Simulation summary

Calculations on Sb substituting for Te (site 1 of 2) in ScInTe2 in R3m (1 in 14) with GGA-PBEsol yield a ΔE_sub of 1.08 eV.

Calculations on Mn replacing W (Mn_{W}) (6-fold site) in trigonal Zr3W3Al2C4 in P-3m1 (substituted fraction x = 1/12) with HSE (remark: doubtful) yield a ΔE_sub of 1.22 eV.

Calculations on Zn replacing Cu (Zn_{Cu}) in orthorhombic Cu2HgGeS2Te2 in Fmm2 (substituted fraction x = 1/8) with vdW-DF-cx (remark: doubtful: it includes the strain energy of another functional's geometry) yield a ΔE_sub of -0.32 eV.

Calculations on As replacing vanadium (As_{V}) in cubic V3Co in Pm-3n (substituted fraction x = 1/24) with GGA-PBEsol yield a ΔE_sub of -0.31 eV.

Calculations on Co substituting for Zn in ZnO in F-43m (1 in 16) with r²SCAN yield a ΔE_sub of 1.08 eV.

With HSE, we obtain for Cu replacing Fe (Cu_{Fe}) (site 2 of 3) in monoclinic Fe3Co in C2/m (substituted fraction x = 1/24) (remark: doubtful: it includes the strain energy of another functional's geometry) a ΔE_sub of 1.06 eV.

Calculations on Ga replacing Ni (Ga_{Ni}) in delta-Al3Ni2 (substituted fraction x = 1/12) with r²SCAN yield a ΔE_sub of 1.47 eV.

Calculations on Zn substituting for Pt in RhPtSi in F-43m (1 in 8) with optB88-vdW (remark: doubtful: it includes the strain energy of another functional's geometry) yield a ΔE_sub of 0.93 eV.

With r²SCAN+rVV10, we obtain for Sr replacing Ba (Sr_{Ba}) (site 1 of 2) in orthorhombic barium titanate in C2221 (substituted fraction x = 1/6) a ΔE_sub of 0.13 eV.

Calculations on Sn replacing Ge (Sn_{Ge}) in orthorhombic BaAg2GeSe4 in I222 (substituted fraction x = 1/4) with GGA-PBEsol yield a ΔE_sub of -0.05 eV.

Calculations on Si replacing Sb (Si_{Sb}) (next to 3 Ga and 1 In) in monoclinic InGa5Sb6 in P2 (substituted fraction x = 1/12) with r²SCAN (remark: doubtful) yield a ΔE_sub of 0.87 eV.

Calculations on P replacing Se (P_{Se}) (site 1 of 5) in trigonal W3MoS3Se5 in P3m1 (substituted fraction x = 1/15) with revTPSS (remark: doubtful: it includes the strain energy of another functional's geometry) yield a ΔE_sub of 1.26 eV.